First-principles data

- Mo$_2$Ta$_3$Ti (#123): r²SCAN volume-normalized absorption cross section of a small nanosphere in water (400–700 nm) 13 μm²/μm³, volume-normalized absorption cross section of a small nanosphere in water (700–1350 nm) 4.7 μm²/μm³